According to PBEsol ΔSCF on HSE06 geometries, a Ga atom (bonded to 3 O at 1.82 to 1.96 Å and 1 N at 1.91 Å; bonded to the added N; 4.1 Å into the amorphous InGaZnO4 from the interface) at an O vacancy with added N (charge +1; 2.2 Å into the amorphous InGaZnO4 from the interface) in a stack of amorphous SiO2 on amorphous InGaZnO4 (model 2) (remark: atoms' shifts narrowly missed their lab check; one small model of the interface; includes a wider rearrangement of the stack; atoms move off their sites) has a ΔBE (Ga 2p, same atom, with defect minus without) of 0.36 eV, an initial-state contribution to the Ga 2p core-level shift relative to the same atom without the defect of 0.62 eV and a final-state (screening) contribution to the Ga 2p binding energy shift relative to the same atom in the defect-free structure of -0.26 eV.
At the ωB97M-V//ωB97X-D3(BJ) level, the gas-phase dissociation P(NH2)(NHtBu)2⁺ → P(NH2)(NHtBu)⁺ + NHtBu (remark: not checked against measurements) shows an E_diss at 0 K of 1.89 eV.
At the r²SCAN on HSE06 geometries level, a complex of a Ge-on-Al substitution and an Al monovacancy in wurtzite aluminum nitride (charge 0, spin 1, about C1 symmetry, nucleus: Al with 4 N at 1.87 to 1.89 Å, 1.87 Å from the atom with the most spin, the higher in isotropic coupling's size of 2 such) shows an e²qQ/h of ²⁷Al of -3.45 MHz and a ∫(ρ↑ − ρ↓) dV over the atom's Voronoi cell of -0.003 electrons.
At the r²SCAN with semicore states level, an O atom (bonded to 1 Ga and 2 Zn at 1.79 to 1.96 Å) in amorphous mixed oxide of indium, gallium and zinc in the atomic proportions 2:1:3 (no defects, quench #7) (remark: such values missed their lab check; a learned potential made the glass) shows an oxygen-17 quadrupolar coupling C_Q of 4.67 MHz.